{"compound": "TaNbW6", "space_group": "Imm2", "system": "(010) surface, 6.7 Å film", "method": "r²SCAN", "average nearest-neighbor distance [angstrom]": 2.713, "film thickness (nucleus to nucleus) [angstrom]": 4.546, "shortest interatomic distance [angstrom]": 2.679}
{"compound": "Ba6Sr8Ni", "space_group": "#148", "method": "r²SCAN", "calculated band gap [eV]": 0.00}
{"compound": "LaSiO3F", "space_group": "#189", "method": "HSE06+BSE", "remark": "doubtful", "binding energy of the lowest zero-momentum exciton [eV]": 0.691, "index of refraction n at a wavelength of 589 nm accounting for electron-hole attraction": 1.851}
{"compound": "Ba2ZnSn", "space_group": "#11", "system": "(010) face, film thickness 9.6 Å", "method": "GGA-PBEsol", "WF [eV]": 2.58}
{"compound": "Rb3O4F", "space_group": "#139", "method": "LDA", "V/N [Å3/atom]": 18.5}
{"compound": "HfTa5Ag2", "space_group": "#115", "method": "PET-OMAD-S (machine-learned potential)", "heat of formation [eV per atom]": 0.21}
{"compound": "Ti13Nb3", "space_group": "#38", "system": "substitutional Mo impurity at the Ti site (site 1 of 7), 1/26 substitution", "method": "GGA-PBEsol", "substitution energy E_sub [eV]": -0.28}
{"compound": "SrMgLaIn", "space_group": "#99", "method": "rVV10", "density of states within about 0.2 eV of the Fermi energy [states/eV per atom]": 0.830, "average vF [10⁵ m/s]": 2.949}
{"compound": "SrAgCrTe3", "space_group": "#11", "system": "(010) face, film thickness 6.3 Å", "method": "r²SCAN", "WF [eV]": 4.20}
{"compound": "Pd6Ge2As", "space_group": "P31m", "system": "Pb substituting for Ge, 1 in 12", "method": "GGA-PBEsol", "density of states within about 0.4 eV of the Fermi energy [states/eV per atom]": 0.247}
{"compound": "TiCu2Al", "space_group": "#10", "system": "neutral antisite Ti on the Al sublattice, 36-atom cell, chemical potentials of the pure elements", "method": "GGA-PBEsol", "formation energy [eV]": 0.22}
{"compound": "RhNiCuZn", "space_group": "#216", "system": "(110) face, film thickness 8.2 Å", "method": "HSE", "remark": "doubtful: the k-mesh, or the interpolation on it, may be too coarse", "WF [eV]": 4.56}
{"compound": "RuO2", "space_group": "P42/mnm", "method": "r²SCAN", "density of states within about 0.2 eV of the Fermi energy [states/eV per atom]": 0.506}
{"compound": "D019 WCo3", "space_group": "P63/mmc", "system": "Pb substituting for W, 1 in 6", "method": "AM05", "density of states within about 0.4 eV of the Fermi energy [states/eV per atom]": 1.078, "DOS spin polarization near EF [%]": -6.51, "total spin moment per cell [μ_B]": 3.191, "max. atomic spin moment ms [μ_B]": 0.260}
{"compound": "Zr2Ge", "space_group": "#140", "system": "(101) face, film thickness 10.4 Å", "method": "LDA", "density of states within about 0.2 eV of the Fermi energy [states/eV per atom]": 0.814}
{"compound": "Li2CaGe", "space_group": "#225", "system": "substitutional Zn impurity at the Li site, 1/32 substitution", "method": "r²SCAN", "calculated gap between the highest occupied and lowest unoccupied levels [eV]": 0.000}
{"compound": "Cu4TeSeS2", "space_group": "#1", "method": "HSE", "density of states within about 0.4 eV of the Fermi energy [states/eV per atom]": 0.093}
{"compound": "BaIr2PdGa4", "space_group": "#166", "system": "(11-20) face, film thickness 10.6 Å", "method": "HSE", "WF [eV]": 3.80}
{"compound": "CuMoO4-III", "space_group": "P-1", "system": "Co substituting for Mo, 1 in 4", "method": "vdW-DF2", "remark": "not the ground state; doubtful: the moment doesn't fit the electron count, so bands are partly filled on this k-mesh", "total spin moment per cell [μ_B]": 3.688, "max. atomic spin moment ms [μ_B]": 1.153}
{"compound": "Ba2IrAgN", "space_group": "#123", "system": "substitutional B impurity at the N site, 1/6 substitution", "method": "GGA-PBEsol", "substitution energy E_sub [eV]": 2.36}
{"compound": "Ga2Se5", "space_group": "#12", "method": "PET-OMAD-S+D3(BJ) (machine-learned potential)", "heat of formation [eV per atom]": -0.37}
{"compound": "PrRuSi", "space_group": "#129", "system": "substitutional Zr impurity at the Pr site, 1/8 substitution", "method": "SevenNet-l3i5 (machine-learned potential)", "substitution energy E_sub [eV]": 0.17}
{"compound": "FeCoPt4Ni2", "space_group": "I4/mmm", "system": "(100) surface, 5.7 Å film", "method": "HSE", "density of states within about 0.2 eV of the Fermi energy [states/eV per atom]": 0.392, "DOS spin polarization near EF [%]": -42.40, "max. atomic spin moment ms [μ_B]": 3.679}
{"compound": "Hf8CN4", "space_group": "#166", "system": "substitutional As impurity at the N site (site 2 of 2), 1/8 substitution", "method": "GGA-PBEsol", "substitution energy E_sub [eV]": 4.34}